Calculated properties

Formula & Space group & Case & Functional & Result \\
\hline
PdCoBa$_2$N & P4/mmm & - & PBEsol+DMFT & largest lasting moment of a d shell in the paramagnet 1.637 μB; largest instantaneous moment of a d shell 1.988 μB \\
Co3Ge & I4/mmm & - & PBEsol+DMFT & largest lasting moment of a d shell in the paramagnet 0.659 μB; largest instantaneous moment of a d shell 1.541 μB; mass enhancement of the quasiparticles 1.882 \\
Mo$_2$WTaN$_4$ & P$\bar{3}$m1 & at p = 12 GPa & PBEsol+DMFT & largest lasting moment of a d shell in the paramagnet 0.073 μB; largest instantaneous moment of a d shell 1.670 μB; mass enhancement of the quasiparticles 1.047 \\
Ti2CP & P63/mmc & - & PBEsol+DMFT & largest lasting moment of a d shell in the paramagnet 0.082 μB; largest instantaneous moment of a d shell 1.544 μB; mass enhancement of the quasiparticles 1.107 \\
β-MnNi & - & - & PBEsol+DMFT & largest lasting moment of a d shell in the paramagnet 3.641 μB; largest instantaneous moment of a d shell 3.772 μB \\
ZnNi$_2$CaSr & Imm2 & with the lattice vectors of SrCaPd$_2$Zn & PBEsol+DMFT & largest lasting moment of a d shell in the paramagnet 0.050 μB; largest instantaneous moment of a d shell 0.881 μB; mass enhancement of the quasiparticles 1.179 \\
Mn$_2$CaGe$_2$ & Fmmm & - & PBEsol+DMFT & largest lasting moment of a d shell in the paramagnet 3.308 μB; largest instantaneous moment of a d shell 3.507 μB \\
TiGe$_3$C$_4$ & P3m1 & with the lattice vectors of TiSi$_3$C$_4$ & PBEsol+DMFT & largest lasting moment of a d shell in the paramagnet 0.027 μB; largest instantaneous moment of a d shell 1.471 μB \\